Compound, Case, Method, Remark, Quadrupole coupling C_Q of ¹¹⁵In [MHz]
low-density amorphous InGaZnO₄ (4.75 g/cm³), "In atom (bonded to 4 O at 2.00 to 2.12 Å), sample 6, generated by quenching, no defect introduced", LAK on r²SCAN geometries, "such values missed their lab check, which had only other elements; a learned potential made the glass", -246